Calculated properties

## Y2TiIrSi2 (P-4m2)
hybrid DFT (HSE06) results
DOS near EF (about ±0.2 eV): 0.258 states/eV per atom
DOS spin polarization near EF: 54.99 %
maximum local spin moment: 0.442 Bohr magnetons

## LaFeIrAsP (C222)
HISS results
DOS near EF (about ±0.2 eV): 0.252 states/eV per atom